Computed values

r2SCAN+SOC run on Cu2ZnSnS4 (CZTS) (space group P-42m) finished: energy difference ΔE with respect to the I-4 phase = 3.46 meV atom⁻¹